near-interface Ga vacancy in a pseudomorphic Al$_{0.5}$Ga$_{0.5}$N/GaN(0001) heterostructure, 3.6 Å into the GaN from interface 1, the Ga face, (0001), of GaN against Al0.5Ga0.5N, at a site bonded to 4 N by TASK (remark: one site in one model; the defect moves or rebonds away from this site; the same calculation in HSE06 missed its lab check) → thermodynamic charge transition level ε(+3/0) referenced to the GaN valence band maximum 0.07 eV
near-interface V_O, SiO$_2$ on the polar faces of GaN, 1.2 Å into the amorphous SiO2 from interface 1, the Ga face, (0001), of GaN against SiO2 by r²SCAN (remark: one site in one model; a metastable level in HSE06; the same calculation in HSE06 missed its lab check) → thermodynamic charge transition level ε(+2/+1) referenced to the GaN valence band maximum 1.93 eV, thermodynamic charge transition level ε(+1/0) referenced to the GaN valence band maximum 1.41 eV
near-interface V_Ga at Al$_2$O$_3$/GaN(0001), 0.8 Å into the GaN from interface 1, the Ga face, (0001), of GaN against Al2O3 by HSE (remark: one site in one model; a metastable level; includes a wider rearrangement of the stack; this method missed its lab check) → thermodynamic charge transition level ε(-1/-2) referenced to the GaN valence band maximum 1.67 eV
an O vacancy with added NH near the interface of Al2SiO5 on GaN(0001), 0.8 Å into the amorphous Al2SiO5 from interface 1, the Ga face, (0001), of GaN against Al2SiO5 by TASK (remark: one site in one model; a metastable level in HSE06; the same calculation in HSE06 missed its lab check) → thermodynamic charge transition level ε(+2/+1) referenced to the GaN valence band maximum 0.83 eV, thermodynamic charge transition level ε(+1/0) referenced to the GaN valence band maximum 0.10 eV
Al vacancy near the interface of Al$_{0.25}$Ga$_{0.75}$N strained in-plane to the GaN(0001) lattice, 6.1 Å into the Al0.25Ga0.75N from interface 2, the N face, (000-1), of GaN against Al0.25Ga0.75N, at a site bonded to 4 N by TASK (remark: one site in one model; the same calculation in HSE06 missed its lab check) → thermodynamic charge transition level ε(0/-1) referenced to the GaN valence band maximum 0.85 eV, thermodynamic charge transition level ε(-1/-2) referenced to the GaN valence band maximum 1.26 eV
near-interface V_N, Si$_3$N$_4$ on the polar faces of GaN, 1.4 Å into the amorphous Si3N4 from interface 2, the N face, (000-1), of GaN against Si3N4 by HSE (remark: one site in one model; a metastable level; this method missed its lab check) → thermodynamic charge transition level ε(0/-1) referenced to the GaN valence band maximum 2.20 eV
Ga dangling bond (backed by three N) with added SH near the interface of HfO2 on GaN(0001), 0.7 Å into the GaN from interface 1, the Ga face, (0001), of GaN against HfO2 by HSE (remark: one site in one model; a lower structure may be missing; the passivant also bonds to other atoms; its depth differs with its charge; this method missed its lab check) → thermodynamic charge transition level ε(+2/0) referenced to the GaN valence band maximum 1.00 eV